Q: What does r2SCAN+rVV10 give for monoclinic P21/c HfO$_2$ co-doped with Mg (3.12%) and Ta (6.25%) on the cation sublattice (0 GPa, Hf$_{29}$Ta$_2$MgO$_{64}$ quasirandom supercell, single configuration)?
A: The mean Bader charge of Ta is 3.04 e, the mean Bader charge of Hf is 2.72 e, the mean Bader charge of Mg is 1.78 e and the mean Bader charge of O is -1.36 e.